1. tetragonal Ni$_{2}$Al$_{3}$ intermetallic (I4/mmm): AM05 mean density of states in a window of roughly ±0.4 eV centred on E$_{F}$ 0.275 states/eV per atom
2. NbRu2Al (Fm-3m), Fe substituting for Ru, 1 in 16: r2SCAN mean density of states in a window of roughly ±0.4 eV centred on E$_{F}$ 0.073 states/eV per atom